Calculated properties

Meep, on r²SCAN with the gap of HSE06 predicts that SnTi2CaO6 [P2_1/m] has a metalens zone efficiency at 633 nm of 65 %.